Task: estimate the DFT-LDA result for ordered Mg$_{0.75}$Zn$_{0.25}$O (space group P$\bar{6}$m2) (+1.5% biaxial strain in the (0001) plane, other dimensions held).
Answer: calculated band gap 2.37 eV